Calculations on Nb2NaLiSe6 in Amm2 with PBEsol yield a ΔEf of -0.61 eV/atom.
Calculations on NiCoZr2Ge2 in Pmc21 (periodic 1/1 multilayer) with SevenNet-0 (machine-learned potential) yield an elastic-constant Debye temperature TD of 313.2 K.
With HSE06, we obtain for CuNiZn2Ge in P2/m (1 + 1 superlattice) an atomic volume of 14.2 Å³ per atom.
Calculations on Mg2SiGeO6 in Amm2 (periodic 2/2 multilayer) with MACE-MPA-0 (machine-learned potential) yield a GH of 79.27 GPa, a Hill-averaged Young's modulus of 207.9 GPa, a ν_VRH of 0.312, a longitudinal wave speed cL in a polycrystal of 7.971 km/s, an aggregate shear-wave velocity VS of 4.169 km/s and an elastic-constant Debye temperature TD of 669.2 K.